Task: estimate the r2SCAN on r2SCAN+rVV10 geometries result for a free-standing (-111) slab of monoclinic (P21/c) HfO2 with 6 cation layers (unpassivated, 44 Å² cell containing 2 Dy_Hf and 1 oxygen vacancy, dopants in the second cation layer from the surface) (remark: not checked against measurements).
Answer: solution energy (taking up bixbyite Dy2O3 and giving off monoclinic HfO2) 0.497 eV per Dy and vacuum-level step change ΔΔE_vac (doped minus undoped, dopant side minus opposite side) -0.07 eV